Compound & Case & Functional & Zero-point energy [eV] \\
\hline
gaseous SiHBr & name: bromosilylene & ωB97X-D3(BJ) & 0.205 \\